We ran HSE06 on a Ga dangling bond with three N back-bonds and added CH3 near the Si3N4 interface on the polar faces of GaN (0.6 Å inside GaN from interface 1, Si3N4/GaN on the (0001) Ga face) (remark: one site in one model; its depth differs with its charge; this method missed its lab check) and found that its isotropic N-14 hyperfine coupling constant of the atom with the largest spin density, charge state +1 is 25.9 MHz.
We ran HSE06 on Ga vacancy (V_Ga) near the heterojunction of pseudomorphic Al0.5Ga0.5N with GaN(0001) (interface 2: N-polar GaN(000-1) against Al0.5Ga0.5N, site 4.2 Å into GaN with 4 N neighbours) (remark: one site in one model; this method missed its lab check) and found that its isotropic N-14 hyperfine coupling constant of the atom with the largest spin density, charge state -1 is 18.8 MHz.
We ran HSE06 on Ga vacancy (V_Ga) near the heterojunction of pseudomorphic Al0.25Ga0.75N with GaN(0001) (6.1 Å deep in Al0.25Ga0.75N, from interface 2 (N-polar (000-1) GaN against Al0.25Ga0.75N), 4-fold N coordinated) (remark: one site in one model; this method missed its lab check) and found that its isotropic N-14 hyperfine coupling constant of the atom with the largest spin density, charge state -1 is 17.4 MHz.